crystal	case	functional	unit-cell parameter a [Å]	height difference Δz between the highest and lowest atoms [Å]
W3Se5S	atomically thin sheet	DFT (PBEsol)	5.626	3.396